ScCu4In in F-43m
functional: r2SCAN meta-GGA
zz component of the Sc electric-field-gradient tensor in its principal axis system: 0.00 ×10²¹ V/m²
zz component of the Cu electric-field-gradient tensor in its principal axis system: -6.02 ×10²¹ V/m²
EFG asymmetry parameter η at the Cu site: 0.00
Cu NQCC (absolute value): 32.0 MHz
maximum copper nuclear quadrupole resonance (NQR) frequency: 16.0 MHz
zz component of the In electric-field-gradient tensor in its principal axis system: 0.00 ×10²¹ V/m²

NbVSnC in P3̄m1
functional: r2SCAN meta-GGA
average QTAIM atomic volume of Nb: 13.7 Å³
average QTAIM atomic volume of V: 9.8 Å³
average QTAIM atomic volume of Sn: 23.8 Å³
average QTAIM atomic volume of C: 11.6 Å³

ordered K₀.₅Li₀.₅NdMo₂O₈ in C2/c
functional: r2SCAN meta-GGA
electron occupation of the 2p subshell per oxygen atom: 4.8
normalized first moment of the occupied O 2p projected density of states about the VBM: -2.09 eV

MnCoZn₂ in I4/mmm
functional: r2SCAN meta-GGA
ρλ product along the least favorable axis: 91.0 ×10⁻¹⁶ Ω m²

Sc2RuGe in P4/mmm
functional: r2SCAN meta-GGA
hyperbolic spectral bandwidth Δ(ħω): 0.08 eV
mean imaginary dielectric constant ε₂ due to interband transitions at wavelengths of 800 to 2500 nm: 32

RbKGeSeS₂ in C2/m
functional: r²SCAN+rVV10
electron DOS mass m_de: 1.1 m_e
CB effective density of states at 300 K: 3e+19 cm⁻³
CB1–CB2 separation: 0.80 eV
effective hole mass: 2.0 m_e
density of states effective mass of holes: 2.4 m_e
N_V (300 K): 9.2e+19 cm⁻³

RbCeMnS₃ in Cmcm
functional: HSE06 hybrid DFT
computed bandgap energy: 3.07 eV

C8H13ClN4O3 in C2
functional: r²SCAN+rVV10
shear modulus μ: 10.9 GPa
modulus of elasticity in tension: 28.4 GPa
Poisson's ratio: 0.30
crystal density: 1.60 g cm⁻³
bulk modulus under hydrostatic loading: 18.0 GPa
elastic anisotropy index Aᵁ: 2.6

K₄Tb₃YS₈ in R3̄m
functional: HSE06 hybrid DFT
remark: 4f levels left out
computed bandgap energy: 3.22 eV

C₆H₁₂N₂O₄Pd in P1̄
functional: r²SCAN+rVV10
splitting of the top two valence bands: 0.00 eV

Rh4Pt3Cu in C2/m
functional: r2SCAN meta-GGA
shortest Rh–Pt distance: 2.66 Å
shortest Rh–Cu distance: 2.67 Å

Ca₂GaN in P2₁/m
functional: r2SCAN meta-GGA
DOS(E_F): 0.33 per eV per atom